Calculated properties

Formula, Space group, System, Theory, Remark, Result
"SiOCH model surface of methylated a-SiO2 (2.8 Si-CH3/nm², 1.4 OH/nm²)", -, "bis(cyclopentadienyl)cobalt adsorbed, 1.45 nm² supercell", HSE06-D3(BJ)//r2SCAN+rVV10, not checked against measurements; one patch of a glass that a learned potential made; the slab may have a lower form, molecular adsorption energy (negative if bound) -0.74 eV
Ru(Me-amd)2(CO)2 adsorbed on Ru(0001) precovered with 12.6 Si per nm², -, "1.59 nm² cell, Me-amd: N,N'-dimethylacetamidinate", optB88-vdW//rev-vdW-DF2, the same calculation in rev-vdW-DF2 missed its lab check on clean surfaces; the surface itself rearranges; an adsorbed state may be short-lived; the layer has a lower arrangement that the search missed; the search may have missed a lower arrangement of the layer, adsorption energy ΔE_ads (exothermic negative) -1.13 eV
two-atom system of uncharged Ne and Te in free space, -, "state: lowest found, energy reference: free atoms", scalar-relativistic r2SCAN, not checked against measurements, energy relative to the separated atoms at R = 1.8 Å 3.593 eV; energy relative to the separated atoms at R = 2 Å 2.272 eV; energy relative to the separated atoms at R = 2.2 Å 1.207 eV; energy relative to the separated atoms at R = 2.4 Å 0.610 eV; energy relative to the separated atoms at R = 2.6 Å 0.296 eV; energy relative to the separated atoms at R = 2.8 Å 0.136 eV
monolayer Ga2Se3 in the α-In2Se3 structure, -, "at -1% biaxial strain, in a form with sixfold metals and the middle anion centred (AbCaB), on the polar form's lattice", LDA, "not checked against measurements; the gap closes away from the polar form, so it's sensitive to the k-mesh", total-energy difference E − E(polar) 291.38 meV per 5-atom cell
the reaction CH3C(O)CC(CH3)O* → CH3CCC(CH3)O* + O* on Ru/Si-terminated CsCl-type RuSi(110), -, -, rev-vdW-DF2, not checked against measurements, ΔE of reaction with adsorbates at infinite separation -0.03 eV
β-Si3N4, P63/m, "interstitial H next to interstitial O, charge +1", r²SCAN, such values missed their lab check; the frozen core may make Si's shifts 10 to 20% too large, initial-state Si 2p core-level shift ΔEB with respect to the perfect crystal for the atom at 2.4 Å from the defect centre 1.10 eV; initial-state Si 2p core-level shift ΔEB with respect to the perfect crystal for the atom at 2.6 Å from the defect centre 0.94 eV; initial-state Si 2p core-level shift ΔEB with respect to the perfect crystal for the atom at 2.8 Å from the defect centre 0.56 eV; initial-state Si 2p core-level shift ΔEB with respect to the perfect crystal for the atom at 2.9 Å from the defect centre 0.52 eV; initial-state Si 2p core-level shift ΔEB with respect to the perfect crystal for the atom at 3.0 Å from the defect centre 0.95 eV
gas-phase reaction Pb(NH2)2 → Pb(NH2) + NH2, -, -, PBE0-D3(BJ), not checked against measurements, ΔH_diss(298 K) of the bond 247.8 kJ mol⁻¹; entropy of reaction at 298 K and 1 bar 144 J/(mol K)
"hydroxylated α-Al2O3(0001), with 15.3 bridging OH per nm²", -, "reaction O-H* + SiMe3(OEt) → O-SiMe3* + EtOH (first ligand exchange), 1.37 nm² cell", rev-vdW-DF2//r2SCAN+rVV10, r2SCAN+rVV10 missed its lab check on barriers, "surface reaction barrier from the adsorbed reactant, E_act 1.54 eV; apparent activation energy (TS relative to the separated reactants) 0.80 eV; barrier for the back reaction out of an intermediate 0.15 eV; energetic span δE, max(Ej − Ei) with state j after state i, desorption included 2.24 eV"